Within DFT-HSE06, Cr2NiAu (No. 123) (under uniaxial strain of -1.2% in the [110] direction) is found to have a density of states N(E) averaged over approximately EF ± 0.4 eV of 0.378 states/eV per atom, a degree of spin polarisation around EF of -11.23 % and a maximum atom-resolved spin moment of 3.881 μB.
ScHf4Fe5 (No. 123) was studied in MACE-MPA-0 (machine-learned potential), where its bulk modulus K equals 145 GPa.
Within DFT-r2SCAN, Y2NiCd (P21/m) is found to have an avg. NN distance at the Cd site (9 neighbors) of 3.075 angstrom.
Cs2RuF6 (P-3m1) was studied in mBEEF, where its net magnetization equals 0.22 μB/atom.
Co2Cu4Al (C2/m) was studied in EAM (force field) (remark: doubtful: it relaxed to a cell whose proportions differ from the given one's by over 8%), where its volume equals 12.3 Å^3/atom.
MnCoAl2 (P4/mmm) (on the lattice of MnCoZn2) was studied in rVV10, where its orbital moment m_orb of the most strongly magnetic element equals 0.025 μB.
Within LDA+U, Sr2NiTaO6 (No. 225) (ferromagnetic configuration) is found to have a net magnetization of 0.10 μB/atom.
Within DFT-PBEsol, BaCaMn4As4 (Pm) (+2% biaxial strain in the (001) plane) is found to have a theoretical band gap of 0.00 eV.
Within PET-OMat-S (machine-learned potential), Sc2InS (No. 194) is found to have a Hill-averaged shear modulus GH of 33.57 GPa, a VRH Young's modulus of 87.07 GPa, an elastic stiffness constant C11 of 103.0 GPa, an elastic stiffness constant C12 of 49.82 GPa, an elastic stiffness constant C13 of 55.05 GPa and an elastic stiffness constant C33 of 120.5 GPa.
L12 PdCu3 (under uniaxial strain of -0.75% in the [110] direction) was studied in r2SCAN+rVV10 (remark: doubtful: the k-mesh, or the interpolation on it, may be too coarse), where its density of states N(E) averaged over approximately EF ± 0.2 eV equals 0.362 states/eV per atom and its average Fermi velocity equals 7.274 10⁵ m/s.
Within DFT-HSE06, Ni3Pt (No. 194) (lattice fixed to that of Ni3Fe) is found to have a theoretical band gap of 0.00 eV.
Within AM05, Ba2HfOS3 (No. 71) is found to have a Hill-averaged shear modulus GH of 36.22 GPa, a VRH Young's modulus of 93.81 GPa, a polycrystalline Poisson's ratio ν (Hill average) of 0.295, a longitudinal sound speed in the polycrystalline material of 4.691 km/s and a polycrystalline transverse sound velocity of 2.529 km/s.
ordered ZnS0.5Se0.25Te0.25 (No. 6) ((001)-plane biaxial strain: -1.6%) was studied in HISS, where its theoretical band gap equals 1.99 eV.
Within DFT (LDA), LaLiGa (P63/mmc) is found to have an E_f of -0.36 eV atom⁻¹.
Within PET-OMat-S (machine-learned potential), CrRh5 (No. 123) is found to have a Hill-averaged shear modulus GH of 141.8 GPa, a VRH Young's modulus of 354.9 GPa, an elastic stiffness constant C11 of 460.6 GPa, an elastic stiffness constant C12 of 88.68 GPa, an elastic stiffness constant C13 of 162.6 GPa and an elastic stiffness constant C33 of 389.5 GPa.
Within BLYP, HfCrN (No. 129) is found to have a density of states N(E) averaged over approximately EF ± 0.2 eV of 0.567 states/eV per atom.
Within DFT-r2SCAN, LiCd2InSe4 (No. 121) ((001) plane strained biaxially by +3%, remaining dimensions unchanged) is found to have a theoretical minimum direct energy gap of 1.471 eV.
SrPb2Br6 (No. 166) was studied in DFT (LDA) (remark: doubtful: it includes the strain energy of another functional's geometry), where its E_f equals -1.55 eV atom⁻¹.
orthorhombic cadmium titanate (No. 62) (under uniaxial strain of -0.8% in the [001] direction) was studied in GW (G₀W₀@PBE), where its photon energy at which the absorption coefficient reaches 10 μm⁻¹ equals 4.038 eV, its reflectance at 589 nm equals 17.58 %, its RI at 589 nm equals 2.444, its absorption index k at 589 nm equals 0.000, its RI at 193 nm equals 1.791 and its absorption index k at 193 nm equals 1.103.
Within DFT-r2SCAN, ordered Ti1.5Zr0.5InC (No. 164) is found to have a mass per unit volume of 6.377 g/cc, a mean distance to the closest neighbouring atom of 2.379 angstrom, a unit cell dimension a of 3.195 angstrom, a c-axis lattice parameter of 28.77 angstrom and an avg. NN distance at the Ti site (3 neighbors) of 2.140 angstrom.
ordered AlAs0.75Sb0.25 (No. 160) (under uniaxial strain of +2% in the [0001] direction) was studied in N12, where its volume equals 24.1 Å^3/atom.
Within PBEsol+DMFT, Fe4ZnGa3 (No. 166) (under uniaxial strain of -1.6% in the [1-100] direction) is found to have a maximum long-time d-shell magnetic moment in the paramagnetic phase of 1.043 μB, a maximum equal-time d-shell moment of 1.930 μB and a quasiparticle mass enhancement of 2.191.
Within DFT-HSE06, Ca3MgZn3 (No. 44) is found to have a theoretical band gap of 0.00 eV.
Within DFT-r2SCAN, Cu2ZnGa2S5 (No. 8) (remark: doubtful: it includes the strain energy of another functional's geometry) is found to have an E_f of -0.76 eV atom⁻¹.